Computed values

At the r2SCAN level, the neutral O interstitial in TaNb5As2P4 (space group Cm) (supercell of 36 atoms) shows a density of states within about 0.4 eV of the Fermi level of 0.240 states/eV per atom.

At the r2SCAN+D3(BJ)-ATM+SOC level, La4AgZn2Al (space group R-3m) shows a density of states within about 0.4 eV of the Fermi level of 0.893 states/eV per atom.

At the rMS-RPBEl level, Mg2La8In (space group C2/m) shows a density of states within about 0.4 eV of the Fermi level of 1.131 states/eV per atom.

According to r2SCAN, Ta substituting for Nb (site 1 of 2) in monoclinic Nb6C5 (space group C2/m) (1 in 18) has a density of states within about 0.4 eV of the Fermi level of 0.336 states/eV per atom.